Simulation summary

1. Hf₅Sn₂N₄ in P3̄m1: DFT (r2SCAN) enthalpy of formation -1.36 eV per atom
2. BaTa₂O₃(AsO₄)₂ in R32: DFT-PBEsol enthalpy of formation -2.29 eV per atom
3. CoB in P63/mmc: DFT (r2SCAN) enthalpy of formation -0.17 eV per atom
4. K₄NaAlO₄ in I4̄: DFT-PBE enthalpy of formation -1.65 eV per atom